crystal	space group	case	theory	WF [eV]
CuO2	R-3m, No. 166	atomically thin sheet, 1-layer	r2SCAN+D4	7.77